{"formula": "α-cristobalite SiO₂(101) with 4.9 single Si-OH groups per nm²", "case": "reaction O-Co(iPr-amd)* + NH3 → O-Co(NH2)* + HiPr-amd (co-reactant's ligand exchange; following O-H* + Co(iPr-amd)2 → O-Co(iPr-amd)* + HiPr-amd; the grafted Co is bonded to one O and one OH of the surface; iPr-amd = N,N'-diisopropylacetamidinato), 1.63 nm² cell", "xc": "r2SCAN+rVV10", "remark": "the reference surface isn't in its lowest form; the reference surface relaxed to a lower form", "d(Co-N) of the new bond, product [angstrom]": 1.81}